According to DD-PBE0 on HSE06 geometries, the Ca_{Al}–Mg_{Al} complex in AlN (charge -1, spin 1/2, about Cs symmetry, nucleus: N with 2 Al at 1.86 Å, 1 Mg at 2.08 Å and 1 Ca at 2.19 Å, with the most spin) has an isotropic ¹⁴N hfcc of 20.7 MHz, a ¹⁴N anisotropic hyperfine constant b (A∥ = a + 2b) of 36.3 MHz, a ¹⁴N quadrupole coupling constant e²qQ/h of 5.59 MHz and a Voronoi spin population of the atom of 0.774 electrons.

According to PBEsol on HSE06 geometries, Mg on B's site next to interstitial H in BN [F-43m] (charge +1, spin 1/2, about Cs symmetry, nucleus: N with 4 B at 1.55 to 1.57 Å, 2.36 Å from the atom with the most spin) (remark: probably depends on the cell's size) has an isotropic ¹⁴N hfcc of 2.03 MHz, a ¹⁴N anisotropic hyperfine constant b (A∥ = a + 2b) of 2.58 MHz, a ¹⁴N quadrupole coupling constant e²qQ/h of 0.35 MHz and a Voronoi spin population of the atom of 0.041 electrons.

At the PBEsol on HSE06 geometries level, the Ge_{Ga}–Mn_{Ga} complex in GaN (charge 0, spin 5/2, about C1 symmetry, nucleus: N with 1 Ge at 1.83 Å, 2 Ga at 1.94 to 1.95 Å and 1 Mn at 2.11 Å, 2.11 Å from the atom with the most spin) shows an isotropic ¹⁴N hfcc of 1.46 MHz, a ¹⁴N anisotropic hyperfine constant b (A∥ = a + 2b) of 0.42 MHz, a ¹⁴N quadrupole coupling constant e²qQ/h of -1.74 MHz and a Voronoi spin population of the atom of 0.082 electrons.